{"formula": "V_Ga + 2H complex near the amorphous Al2O3/amorphous InGa3Zn2O8 interface", "case": "at a depth of 2.2 Å in amorphous InGa3Zn2O8 from interface 1", "xc": "HSE06", "remark": "one site in one model; a metastable level; the glass itself may hold the carrier; includes a wider rearrangement of the stack; this method missed its lab check", "(+1/0) charge transition level above the VBM of amorphous InGa3Zn2O8 [eV]": 2.51}
{"formula": "gaseous HfCp⁺", "case": "singlet, cation of: (cyclopentadienyl)hafnium", "xc": "PBE0-D3(BJ)//ωB97X-D3(BJ)", "remark": "a ground state's spin is unsure", "Eel(S = 1) − Eel(S = 0) [eV]": -0.04}
{"formula": "amorphous In-Ga-Zn oxide (In:Ga:Zn = 5:1:6)", "case": "metal with the most spin at an O vacancy (charge +1)", "xc": "HSE06 on r²SCAN geometries", "remark": "not checked against measurements; a learned potential made the glass; this method's Ga and In couplings were 30 to 70% too small in two measured radicals; the isotropic part lacks core polarization; such forms are almost never the stable ones; most sites may ionize in a larger cell", "isotropic ⁶⁹Ga hyperfine coupling (mean over 5 sites where that is Ga) [MHz]": 1306, "isotropic ⁶⁹Ga hyperfine coupling (lowest of 5 sites where that is Ga) [MHz]": 599, "isotropic ⁶⁹Ga hyperfine coupling (highest of 5 sites where that is Ga) [MHz]": 2420, "scatter (1σ) of the isotropic ⁶⁹Ga hyperfine coupling (over 5 sites where that is Ga) [MHz]": 736}
{"formula": "electron-impact fragmentation of IrF(CO)2 gas into the anion IrF(CO)⁻ and the cation CO⁺", "xc": "CCSD(T)//ωB97X-D3(BJ)", "remark": "not checked against measurements", "0 K thermochemical limit for the reaction [eV]": 13.36}
{"formula": "reduced-density amorphous InGaZnO4 (ρ = 4.75 g cm⁻³)", "case": "O atom (bonded to 2 In and 1 Ga at 1.85 to 2.30 Å), no defects, quench #3", "xc": "r²SCAN with semicore states", "remark": "such values missed their lab check; a learned potential made the glass", "oxygen-17 quadrupolar coupling C_Q [MHz]": 4.83}
{"formula": "isolated Sr⁰–Nb⁰ atom pair", "case": "minimum-energy electronic state among those found", "xc": "scalar-relativistic r²SCAN", "energy spacing of the two most stable electronic configurations identified at an interatomic distance of 1.1 Å [eV]": 0.16, "energy spacing of the two most stable electronic configurations identified at an interatomic distance of 1.2 Å [eV]": 0.49, "energy spacing of the two most stable electronic configurations identified at an interatomic distance of 1.3 Å [eV]": 0.50, "energy spacing of the two most stable electronic configurations identified at an interatomic distance of 1.4 Å [eV]": 0.11, "energy spacing of the two most stable electronic configurations identified at an interatomic distance of 1.5 Å [eV]": 0.21, "energy spacing of the two most stable electronic configurations identified at an interatomic distance of 1.6 Å [eV]": 0.44}
{"formula": "amorphous Al2O3 surface bearing 7.2 OH groups per nm²", "case": "reaction O-H* + SiMe3(NEt2) → O-SiMe3* + HNEt2 (SiMe3(NEt2) = (diethylamino)trimethylsilane), 1.11 nm² supercell", "xc": "r²SCAN+rVV10", "remark": "one patch of a glass that a learned potential made; the slab has a lower form", "Bader charge of the reacting O atom at the transition state [e]": -1.66, "Bader charge of the reacting H atom at the transition state [e]": 0.49, "Bader charge of the reacting Si atom at the transition state [e]": 2.96, "Bader charge of the reacting N atom at the transition state [e]": -1.31}
{"formula": "Langmuir–Hinshelwood step cyclo[C(C(CH2)(CH3))CHCHC(CH3)CHCH](a) + O(a) → cyclo[C(C(CH)(CH3))CHCHC(CH3)CHCH](a) + OH(a) over Ru(0001)", "xc": "rev-vdW-DF2", "remark": "not checked against measurements", "ΔE of reaction with adsorbates at infinite separation [eV]": 0.52}